Simulation summary

Calculations on WTeSe in P-3m1 with r²SCAN+rVV10 yield a volume of 23.1 Å3/atom. With DFT-r2SCAN, we obtain for BaMg2Ga2N4 in P4/m a volume of 13.4 Å3/atom. Calculations on CaTiO3 in Pca2_1 with DD-r²SCANH yield a minimum direct energy gap less the fundamental gap with the dielectric-dependent hybrid DD-r²SCANH of 0.03 eV. Calculations on Li10Au3Zn4GaAl2As10 in C222 (wavelength: 780, thickness: 2500, diameter: 30, bias: 5, gap: HSE06, bands: semilocal) with AMSET (on r²SCAN's bands) yield a photodiode electron mobility μn of 1446.1 cm²/(V s) and a hole drift mobility in the photodiode of 108.3 cm²/(V s). With HSE06, with r²SCAN's spin-orbit correction, we obtain for Ga2PSe in P-3m1 (wavelength: 430, thickness: 400, diameter: 20, bias: 0.8, gap: HSE06, bands: semilocal) a computed bandgap of the photodiode absorber of 1.39 eV. Calculations on YScMg2B2 in P-4m2 with DFT-r2SCAN yield a formation energy from the elements of -0.12 eV/atom. With DFT-r2SCAN, we obtain for NbVZn4Ga2 (001) in P4/mmm a surface formation energy of 1.78 J m⁻². With r²SCAN+U, we obtain for LaCuO3 in Pnma a shear elastic modulus of 45 GPa. Calculations on MoRe3O8 in P2 with DFT-PBEsol yield a magnetic moment of 0.00 Bohr magnetons per atom. With r²SCAN+U, we obtain for ZnMnMo3O8 (0001) in P6_3mc (remark: may be polar) a surface formation energy of 0.99 J m⁻². Calculations on PtHfTiO6 (10-11) in P312 with r²SCAN+U yield a surface formation energy of 1.41 J m⁻². Calculations on LaGdO3 in Pna2_1 with DFT-r2SCAN (remark: the magnetic order is undecided) yield a largest atomic magnetic moment of 6.84 μB, a μ0M of 0.00 T and an energy change from FM to the most stable non-FM ordering of -1 meV per magnetic atom. Calculations on the (112) surface of Ba2SnSbO6 in P4/mmm with r²SCAN+rVV10 yield a surface formation energy of 0.79 J m⁻². Calculations on In6MoO12 (0001) in R-3 with DFT-r2SCAN yield an ionization energy of 7.13 eV. With DFT-r2SCAN, we obtain for MgCdZn2As4 in P2_1 a volume of 21.2 Å3/atom. With Boltzmann equation in PET-MAD, on a structure that the potential relaxed and DFT didn't, we obtain for CuAlS2 in P-4m2 (temperature: 300) a ratio of coherences' conductivity κC to total lattice thermal conductivity at 300 K (Boltzmann equation, machine-learned force field) of 1.12 %, a four-phonon scattering fraction for heat-carrying phonons at 300 K (BTE, MLIP) of 17.4 %, a phonon mean free path at which the normalized cumulative κL reaches 0.5 (BTE with an MLFF, T = 300 K) of 137.4 nm, a lattice contribution to the a-axis thermal conductivity at 300 K (MLFF + BTE) of 10.29 W/mK, a lattice thermal conductivity along the b axis at 300 K from the Boltzmann transport equation with a machine-learning potential of 10.29 W/mK and a lattice thermal conductivity κL in the c direction at 300 K from the phonon BTE with a machine learning interatomic potential of 6.18 W/mK. As measured, Ti3O5 (monoclinic, C2/m) has a density of 4.24 g/cm³ (X-ray density). Calculations on Ti3O5 in C2/m with r²SCAN+U yield a ρ_calc of 4.16 g cm⁻³ and an energy relative to competing phases of 42 meV atom⁻¹. Calculations on K10Ge(PO4)4 in P1 with r²SCAN+rVV10 yield a formation energy from the elements of -2.38 eV/atom. Measurements on Cu3Al (phase not stated) find a formation enthalpy of -16.8 kcal/mol, or -0.182 eV/atom (298 K). With DFT-r2SCAN, we obtain for Cu3Al in I4/mmm a formation energy from the elements of -0.20 eV/atom. With r²SCAN+U, we obtain for Li15Cu9Ti8Ge4O36 in P-1 (remark: without LO-TO splitting) a highest-frequency Γ mode without LO–TO splitting of 763 cm-1. With DFT-HSE06, we obtain for t-LaVO4 a computed smallest direct gap of 4.60 eV. With DFT-r2SCAN, we obtain for TlAlGeSiO6 (110) in I4_1/a a surface formation energy of 1.19 J m⁻². With DFT-r2SCAN, we obtain for DyMg2Rh3 in P4/mmm a shear elastic modulus of 56 GPa and a Young's modulus of elasticity of 146 GPa. Calculations on Ge2Si2IBr (11-20) in P3m1 with r²SCAN+rVV10 yield a surface formation energy of 0.84 J m⁻². Calculations on CaHf3C2N2 in R-3m with DFT-r2SCAN yield a shear elastic modulus of 165 GPa and a Young's modulus of elasticity of 392 GPa. With Boltzmann transport at a constant relaxation time (r²SCAN's bands fitted to HSE06's, with spin-orbit coupling), we obtain for pyrite-type MgTe2 (temperature: 600, bands: hse06, doping: 21) a CRTA Seebeck coefficient α at an n-type doping level of 10²¹ cm⁻³ and 600 K of -114 uV/K, an electron conductivity effective mass at n = 10²¹ cm⁻³ and 600 K of 1.55 mₑ, an electron complexity factor at 600 K and n = 10²¹ cm⁻³ of 1.6, a doping-optimized n-type power factor at 600 K for a 10 fs scattering time of 28.7 μW/(cm K²), a doping-optimised n-type power factor along the most favourable axis at 600 K for a 10 fs scattering time of 28.7 μW/(cm K²) and a thermoelectric power factor (PF) anisotropy ratio, best/worst axis, with electron doping optimized for the best axis (T = 600 K) of 1.0. Calculations on YGe3 in Cmcm with DFT (LDA) yield a ρ_calc of 6.54 g cm⁻³, an energy relative to competing phases of -2 meV atom⁻¹ and a DOS(EF) of 0.30 per eV per atom. Calculations on Ti2W3Mo5Re4 in P4/mmm with PBEsol, from the Fermi surface yield a ⟨ωp⟩ of 4.85 eV. With DFT-PBEsol, we obtain for LiYSi in P63/mmc a computed band gap of 0.00 eV. With Boltzmann equation in r²SCAN+rVV10, we obtain for Cs2CdSnTe4 in I-42m (temperature: 300) an average κL at 300 K (BTE, r2SCAN) of 0.94 W/mK, a lattice contribution to the thermal conductivity along the least conducting axis at 300 K, calculated by solving the BTE with the r²SCAN functional of 0.72 W/mK, a κL,max/κL,min at 300 K (r2SCAN, BTE) of 1.92, a r2SCAN+vdW average phonon linewidth-to-frequency ratio at 300 K of 2.4 % and a relative coherence contribution to the lattice thermal conductivity at 300 K (dispersion-corrected r2SCAN) of 7.00 %. With HSE06 with spin-orbit coupling where it matters, averaged at 300 K, over all directions, we obtain for ZnAl2SnN4 in Pc a ⟨mh*⟩ (HSE06) of 2.15 mₑ. With DFT-r2SCAN, we obtain for Ta4NiAl in I422 a magnetic moment of 0.00 Bohr magnetons per atom.